GaAl₂Ag₃O₆ [C2/m] by vdW-DF2 -> cell volume per atom 12.7 Å^3/atom
PtPd2Al [Fmmm] by HSE06 -> computed band gap 0.00 eV
Ga2Al4PNAs4 [Cm] by HSE06 (remark: doubtful: it includes the strain energy of another functional's geometry) -> formation energy from the elements -0.56 eV atom⁻¹
ordered Mg₀.₂₅Zn₀.₇₅Se [P4̄m2] by PBEsol -> cell volume per atom 23.3 Å^3/atom
PtRuSc₂ [P4/mmm] by AM05 (remark: doubtful) -> Fermi-surface average of v_F 5.053 10⁵ m/s
AlIn3P4 [Cm] by PET-OMAD-S (machine-learned potential) -> G_Hill 31.63 GPa, isotropic Young's modulus in the Voigt–Reuss–Hill (VRH) scheme 82.25 GPa, highest phonon frequency at q = 0 for the cell used in the calculation 390.3 cm-1, ΔH_mix relative to InP (P63mc) and AlP (P63mc) 13.25 meV/atom, Poisson's ratio (Voigt–Reuss–Hill average) 0.300, empirically estimated Vickers hardness 4.777 GPa
ordered ZnSe₀.₄Te₀.₆ [I4̄m2] by r2SCAN (remark: without LO-TO splitting) -> top zone-centre optical mode 220 cm-1
Hf4RuAlC2 [P-6m2] by PBEsol -> formation energy from the elements -0.64 eV atom⁻¹
InPdCa₂N [P4/mmm] by HSE06 -> density of states within about 0.2 eV of the Fermi energy 0.379 states/eV per atom, G_Hill 40.33 GPa, isotropic Young's modulus in the Voigt–Reuss–Hill (VRH) scheme 101.6 GPa, second-order elastic constant C11 138.9 GPa, second-order elastic constant C12 18.01 GPa, second-order elastic constant C13 48.35 GPa
CuSrSi [P6₃/mmc] by HSE03 -> density of states within about 0.2 eV of the Fermi energy 0.482 states/eV per atom
chalcopyrite zinc silicon phosphide [I4̄2d] by SOGGA11 -> cell volume per atom 19.0 Å^3/atom
W₅TiSb₂ [P4̄m2] by r2SCAN -> formation energy from the elements 0.25 eV atom⁻¹
Al₂CuCo₃ [P4mm], +1.5% biaxial strain in the (001) plane by r2SCAN -> cell volume per atom 11.7 Å^3/atom
bct silicon [I4/mmm] by GLLB-SC -> computed min. direct gap 0.735 eV [observed: Si (Fd-3m): smallest direct gap 3.5 eV (298 K, at zone centre)]
Ca2MgPd2 [Immm] by HSE06 (remark: without LO-TO splitting) -> top zone-centre optical mode 272 cm-1
TaGe [I4₁md] by r2SCAN -> cell volume per atom 17.8 Å^3/atom
ordered Mg₀.₂Cd₀.₄Hg₀.₄Te [R3m] by r2SCAN+SOC -> computed band gap 0.20 eV
InFe₂Re [Fm3̄m] by PBEsol -> formation energy from the elements 0.35 eV atom⁻¹
elpasolite Cs2LiLaCl6 [Fm-3m] by HSE06 -> computed band gap 6.42 eV
B2NP [P3m1], +3% biaxial strain in the (11-20) plane by WC -> cell volume per atom 9.3 Å^3/atom
NiPtIrZr [Pmmm] by PBEsol -> Poisson's ratio (Voigt–Reuss–Hill average) 0.291, longitudinal wave speed c_L in a polycrystal 5.139 km/s, transverse sound velocity v_t of the polycrystalline aggregate 2.788 km/s, θ_D^el 378.2 K
Na2HgBr2I2 [P1] by PBEsol -> frequency of the lowest Γ-point optical mode (negative values denote imaginary frequencies) 25.18 cm-1, average high-frequency dielectric constant 3.397, directionally averaged long-wavelength refractive index 1.843
CrNb₅ [Cmmm], -3.6% biaxial strain in the (010) plane by r2SCAN -> energy relative to the unstrained structure 16.57 meV/atom, direction-averaged in-plane stress σ_ip (positive for tension) -4.355 GPa
TaSi₂C₃ [P3m1], -1% uniaxial strain along [0001] by r2SCAN -> density of states within about 0.2 eV of the Fermi energy 0.335 states/eV per atom, energy relative to the unstrained structure 1.478 meV/atom, uniaxial stress (tension positive) -4.162 GPa